First-principles data

| compound | functional | interface energy per unit area [J/m2] |
|---|---|---|
| Lu₃Si₅/InAlP₂(001) | r²SCAN | 0.36 |
| PtGa₂/4H-SiC(000-1) | r²SCAN | 1.63 |